First-principles data

At the HSE06 hybrid DFT level, Nb4W [I4/m] shows a volume of 17.4 Å³/atom.